{"formula": "clean Ru(0001) surface", "case": "reaction TiI4 → TiI3* + I* at a full inhibitor layer of aniline (bound by aniline → C6H6N* + ½ H2; 1.9 per nm²), less one molecule per cell,, in-plane cell area 1.57 nm²", "xc": "r2SCAN+rVV10", "remark": "an unconfirmed saddle; other bonds change too", "Bader net atomic charge of the reacting Ru at the saddle point [e]": 0.01, "Bader net atomic charge of the reacting Ti at the saddle point [e]": 1.42, "Bader net atomic charge of the reacting I at the saddle point [e]": -0.26}
{"formula": "clean Cu(111) surface", "case": "reaction Ru(PhEt)(Et-chd) → Ru(Et-chd)* + PhEt* (Ru(PhEt)(Et-chd) = (1-ethyl-1,4-cyclohexadiene)(ethylbenzene)ruthenium), in-plane cell area 1.48 nm²", "xc": "r2SCAN+rVV10", "remark": "the saddle may be that of another motion", "Bader net atomic charge of the reacting Ru at the saddle point [e]": 0.58}
{"formula": "amorphous-like RuO₂ layer on Ru(0001) with 3.8 surface OH per nm² (modelling Ru's native oxide)", "case": "reaction Mo(NtBu)2(NMe2)2 → C12H29MoN4* + H* (by C-H scission; Mo(NtBu)2(NMe2)2 = bis(tert-butylimido)bis(dimethylamido)molybdenum), in-plane cell area 1.57 nm²", "xc": "r2SCAN+rVV10", "remark": "one patch of a glass that a learned potential made", "Bader net atomic charge of the reacting Ru at the saddle point [e]": 1.21, "Bader net atomic charge of the reacting C at the saddle point [e]": 0.64, "Bader net atomic charge of the reacting H at the saddle point [e]": -0.08}